Simulation summary

Within r2SCAN+rVV10, silver gallium sulfide (R-3m) is found to have a conduction-band effective mass of 0.32 m_0.
SnSi₂O₆ (C222) was studied in rev-vdW-DF2, where its conduction-band effective mass equals 0.59 m_0.
Within mTASK, Sn2HfSSe5 (P3m1) is found to have a conduction-band effective mass of 0.43 m_0.
Within rSCAN, YScO₄ (Cm) is found to have a conduction-band effective mass of 1.58 m_0.
Al₄B₃P₃As₄ (R3m) (uniaxially strained by +0.75% along [0001]) was studied in AK13, where its conduction-band effective mass equals 0.23 m_0.
In₄AlP₄As (R3m) (under biaxial strain of +2% in the (11-20) plane) was studied in r2SCAN+rVV10, where its conduction-band effective mass equals 0.07 m_0.
calcium orthogermanate (Ama2) (fixed Sr₂GeO₄ cell) was studied in DFT (PBEsol), where its conduction-band effective mass equals 0.40 m_0.
orthorhombic cadmium diphosphide (pressurized to 4 GPa) was studied in DFT (PBEsol), where its conduction-band effective mass equals 0.48 m_0.
C₁₈H₂₄N₂O₄ (P-1) (pressurized to 2 GPa) was studied in AK13 (remark: doubtful), where its conduction-band effective mass equals 3.54 m_0.
Within mBEEF, Zr₂Pd₂InBi (I-42d) (remark: doubtful) is found to have a conduction-band effective mass of 0.58 m_0.
Within DFT (r2SCAN), Na₅H₄F (R-3m) (under biaxial strain of -0.5% in the (0001) plane) is found to have a conduction-band effective mass of 0.51 m_0.
Within AM05, BePb₃S₄ (I-42m) is found to have a conduction-band effective mass of 0.90 m_0.
AlGaN₂ (P3m1) (uniaxially strained by +1.2% along [0001]) was studied in SCAN, where its conduction-band effective mass equals 0.24 m_0.
Ti₂P₂O₉ (P2₁/c) (uniaxially strained by -0.8% along [010]) was studied in DFT (r2SCAN) (remark: doubtful), where its conduction-band effective mass equals 5.59 m_0.
Within BEEF-vdW, CB₄Cl₆O (R3m) (pressurized to 1.5 GPa) is found to have a conduction-band effective mass of 3.28 m_0.
Within v2-sregTM, TiZrO₄ (C2/m) (remark: doubtful) is found to have a conduction-band effective mass of 3.54 m_0.
Within rVV10, AlGa₃S₄Cl₄ (Cm) is found to have a conduction-band effective mass of 0.37 m_0.
BaPdO₃ (P6₃mc) (fixed CaPdO₃ cell) was studied in hybrid DFT (HSE06), where its conduction-band effective mass equals 1.03 m_0.
orthorhombic barium disilicide was studied in DFT (r2SCAN), where its conduction-band effective mass equals 0.40 m_0.
Within DFT (r2SCAN), Ba₃Zr₂O₇ (Immm) (fixed Ba₃Ti₂O₇ cell) is found to have a conduction-band effective mass of 0.50 m_0.
CaPO₃ (R-3) was studied in PBEsol+D3(BJ), where its conduction-band effective mass equals 0.45 m_0.
Li2BaNb2O7 (I4/mmm) was studied in DFT (LDA), where its conduction-band effective mass equals 0.38 m_0.
Within DFT (PBEsol), hexagonal Ge2Bi2Te5 (P-3m1) (-0.8% biaxial strain in the (0001) plane) is found to have a conduction-band effective mass of 0.13 m_0.
Within DFT (LDA), C10H12As2O4 (P-1) is found to have a conduction-band effective mass of 1.77 m_0.